- ZrSe2, sheet, constrained to the VSe2 lattice: WC density of states within about 0.2 eV of the Fermi level 0.377 states/eV per atom
- ZrPtSe3Te, sheet, in-plane εxx = εyy = -2%: DFT-PBE density of states within about 0.2 eV of the Fermi level 0.286 states/eV per atom
- orthorhombic ordered Sb2S1.5Te1.5 in Immm, under 2 GPa pressure: DFT-PBEsol density of states within about 0.2 eV of the Fermi level 0.604 states/eV per atom
- monoclinic Nb2Mo3 in C2/m: DFT-PBEsol density of states within about 0.2 eV of the Fermi level 0.539 states/eV per atom
- CoAg2Cu in Pmm2, at 9 GPa: DFT (LDA) density of states within about 0.2 eV of the Fermi level 0.902 states/eV per atom, spin polarisation near the Fermi level -68.33 %, largest spin moment on one atom 1.600 μB
- Fe2CoNi in P4/mmm: DFT-PBE density of states within about 0.2 eV of the Fermi level 1.161 states/eV per atom, largest spin moment on one atom 2.774 μB
- cubic Li2LaAl in Fm-3m: DFT-PBE density of states within about 0.2 eV of the Fermi level 0.325 states/eV per atom, shear modulus (Hill average) 25.20 GPa, Young's modulus (Hill average) 62.62 GPa, elastic constant C11 72.09 GPa, elastic constant C12 24.68 GPa, elastic constant C44 26.25 GPa
- orthorhombic CuBiS2 in Amm2: DFT-PBEsol density of states within about 0.2 eV of the Fermi level 0.268 states/eV per atom, mean Fermi velocity 4.424 10⁵ m/s
- rhombohedral K2WBr3I3 in R3m: DFT-PBEsol density of states within about 0.2 eV of the Fermi level 1.008 states/eV per atom
- tetragonal MnCo6Pt in P4/mmm, uniaxial strain ε = -1% along [110]: DFT-PBEsol (remark: doubtful) density of states within about 0.2 eV of the Fermi level 1.128 states/eV per atom, spin polarisation near the Fermi level -53.08 %, largest spin moment on one atom 2.470 μB, energy relative to the unstrained cell 1.259 meV/atom, uniaxial stress, positive in tension -3.849 GPa
- MnP-type PtGe in Pnma, biaxial ε∥ = +2.25%, (001) plane: DFT-PBE density of states within about 0.2 eV of the Fermi level 0.244 states/eV per atom
- hexagonal SrAlGe in P-6m2: BLYP density of states within about 0.2 eV of the Fermi level 0.410 states/eV per atom, mean Fermi velocity 5.840 10⁵ m/s
- PbGe2SnTe5 in P3m1, +2% biaxial strain in the (0001) plane: DFT (LDA) (remark: doubtful) density of states within about 0.2 eV of the Fermi level 0.494 states/eV per atom
- Sn2NbSe3Te3 in P3m1, on the lattice of Sn2VSe3Te3: optB88-vdW density of states within about 0.2 eV of the Fermi level 0.647 states/eV per atom
- Ni3Fe in Pmmn, +3% biaxial strain in the (001) plane: DFT-PBE density of states within about 0.2 eV of the Fermi level 0.984 states/eV per atom, spin polarisation near the Fermi level -66.76 %, largest spin moment on one atom 2.857 μB, energy relative to the unstrained cell 19.43 meV/atom, mean in-plane stress, positive in tension 8.989 GPa; vs expt.: unstrained Ni3Fe (Cu3Au type, Pm-3m): ordered moment = 2.99 μB (for Fe, ordered state)
- tetragonal ordered Ba0.5Sr0.5MoO3 in P4/mmm: DFT (LDA) (remark: doubtful) density of states within about 0.2 eV of the Fermi level 0.353 states/eV per atom